Compound; Symmetry; System; Theory; Remark; Result
In₂TeSe; Cm, #8; -; r²SCAN+D3(BJ); doubtful: it relaxed to a cell whose proportions differ from the given one's by over 8%; theoretical smallest valence-to-conduction band gap at the same k-point 1.208 eV
Ta₄W₅; P3̄m1, #164; -; rSCAN; -; density of electronic states g(E) within roughly 0.2 eV on either side of the Fermi level 0.642 states/eV per atom
Al₄GaN₅; Immm, #71; (001) in-plane biaxial strain of -3.6%; HSE06+BSE; -; BSE refractive index at 589 nm 2.301
LaAuAlSi₂; I4mm, #107; -; DFT (PBEsol); -; "lowest optical phonon frequency at Γ (imaginary shown as negative) 72.56 cm-1; ab-plane electron-phonon resistivity at 300 K 19.10 micro-ohm cm; c-axis electron-phonon resistivity at 300 K 49.17 micro-ohm cm; electron-phonon coupling parameter 0.507; electron mean free path λ (300 K) 7.930 nm"
NaPbTlBr₆; P312, #149; -; HSE06 hybrid DFT; -; "theoretical smallest valence-to-conduction band gap at the same k-point 2.433 eV; modulus of rigidity (Hill average) 4.57 GPa; Young's modulus E in the Hill approximation 12.34 GPa; c11 24.63 GPa; c12 14.54 GPa; c13 8.32 GPa"
BaAu₂Ga₂; I4/mmm, #139; -; SOGGA; -; density of electronic states g(E) within roughly 0.2 eV on either side of the Fermi level 0.564 states/eV per atom
Cu3VSe3Te; R3m; -; DFT (PBEsol); -; "hole effective mass (harmonic mean over directions) 0.468 m0; modulus of rigidity (Hill average) 23.43 GPa; Young's modulus E in the Hill approximation 58.92 GPa; c11 68.16 GPa; c12 23.16 GPa"
RuCo₂Ni₂; R3̄m, #166; (0001) in-plane biaxial strain of +1.6%; MACE-MPA-0 (machine-learned potential); -; lowest optical phonon frequency at Γ (imaginary shown as negative) 79.38 cm-1